Simulation summary

Cu2S2Tl in No. 139, (101) surface, S termination above Cu | DFT (r2SCAN) | work function: 5.36 eV
GaInSc4Zn2 in No. 166, (10-11) surface, Sc termination above Zn, Sc and Ga | DFT (r2SCAN) | work function: 3.21 eV
Mn7ZnN2 in P4/mmm, (001) surface, ending in MnZn over Mn2N | DFT (r2SCAN) | work function: 4.13 eV
AuCu3-type Pd3Y, (110) surface, 2 Pd termination above YPd | DFT (r2SCAN) | work function: 4.41 eV